First-principles data

formula & space group & case & functional & remark & calculated band gap [eV] \\
\hline
orthorhombic strontium oxide (SrO2) & #63 & - & HSE06 hybrid DFT & - & 4.4 \\
trigonal indium aluminum phosphide (In2AlP3) & #164 & -1% biaxial strain in the (0001) plane & DFT-LDA & - & 0.0 \\
Ir5Co3 & P4/mmm & - & HSE06 hybrid DFT & - & 0.0 \\
monoclinic magnesium mercury sulfide (MgHgS2) & #8 & - & PBE0 & - & 3.1 \\
tetragonal Zr2CuAl2 intermetallic & #127 & - & HISS & - & 0.0 \\
rhombohedral indium gallium oxide (In3GaO6) & #146 & - & HSE06 hybrid DFT & - & 3.0 \\
As4SOSe4 & Cm & - & HSE06+D3(BJ) & - & 1.4 \\
Ga2Al2AsBi3 & P3m1 & - & rev-vdW-DF2 & - & 0.0 \\
LuCdPO & R-3m & - & HSE12 & - & 1.5 \\
rhombohedral barium scandium bismuth oxide (Ba2ScBiO6) & #148 & - & optB88-vdW & - & 1.6 \\
orthorhombic Mn4Zn3GaPb4 intermetallic & #38 & - & HSE06 hybrid DFT & not the ground state & 0.0 \\
MgSnS2 & P3m1 & - & DFT (PBEsol) & - & 1.4 \\
tetragonal cesium potassium rubidium sulfide (Cs2KRbS2) & #115 & - & r²SCAN+rVV10+SOC & - & 2.1 \\
rhombohedral Hg2Zn3STe4 & #160 & on the lattice of Cd2Zn3STe4 & HISS & - & 0.8 \\
tetragonal Al5P2AsSb2 & #119 & - & GW (G₀W₀@r²SCAN) & - & 1.6 \\
orthorhombic yttrium tungsten oxide (YWO4) & #65 & - & DFT (PBEsol) & - & 0.0 \\
SnPbAuI7 & P1 & - & DFT-LDA & - & 0.9 \\
rhombohedral tungsten oxide (WO2) & #160 & - & SOGGA11-X & - & 3.1 \\
monoclinic TiSnS3Se & #6 & - & HSE06+D3(BJ) & doubtful & 0.3 \\
orthorhombic GaAl3N3P & #38 & -1.5% uniaxial strain along [010], other dimensions held & DFT-LDA & - & 0.0 \\
orthorhombic thallium niobium oxide (Tl3NbO4) & #44 & at 6 GPa & RS-DDH & - & 2.9 \\
Sc2GaN3 & P21/m & on the lattice of Sc2InN3 & DFT (PBEsol) & - & 0.8 \\
tetragonal Zn2SnSiAs4 & #121 & - & TPSS & - & 0.1 \\
monoclinic potassium bismuth oxide (KBiO2) & #15 & +1% biaxial strain in the (010) plane & B1WC & - & 2.8 \\